B20 PtAl (P213), Ge substituting for Al, 1 in 16
functional: r²SCAN
near-Fermi-level density of states (DOS, window half-width ≈ 0.4 eV): 0.113 states/eV per atom

Ta5Nb5W2 (C2/m)
functional: LDA
near-Fermi-level density of states (DOS, window half-width ≈ 0.4 eV): 1.131 states/eV per atom

TiAl3-type Pd3In, Ge on the In site (GeIn), 1 out of 8
functional: r²SCAN
near-Fermi-level density of states (DOS, window half-width ≈ 0.4 eV): 0.446 states/eV per atom

Y3MnAu5 (No. 148), Cu on the Au site (CuAu) (8-fold site), 1 out of 20
functional: r²SCAN
near-Fermi-level density of states (DOS, window half-width ≈ 0.4 eV): 0.558 states/eV per atom
near-EF spin polarization: -4.31 %
total spin moment ms of the cell: 16.57 μ_B
largest local spin magnetic moment μ_spin: 4.304 μ_B